r2SCAN meta-GGA run on LuH2Br, neutral Br vacancy (V_Br) in a sheet, 32-atom cell finished: electron affinity χ = 3.48 eV
DFT (PBEsol) run on InGaTe3 (Cc), (010) surface plane, 6.4 Å film finished: electron affinity χ = 4.63 eV
r2SCAN meta-GGA run on RbPbTlBr6 (P312), (11-20) surface plane, 7.5 Å film finished: electron affinity χ = 4.85 eV
DFT-LDA run on YAsS4 (P-1), 2D sheet, 1 layer finished: electron affinity χ = 5.19 eV